Calculated properties

Formula & System & Functional & Remark & -1/-2 transition energy with respect to the valence-band top of monoclinic HfO$_{2}$ [eV] \\
\hline
O vacancy with Mg in place of Hf beside it near the interface of monoclinic HfO2(001) on amorphous SiO2 & defect depth 0.2 Å from interface 1, host m-HfO$_{2}$ & TASK & one site in one model; a metastable level in HSE06; the same calculation in HSE06 missed its lab check & 3.43 \\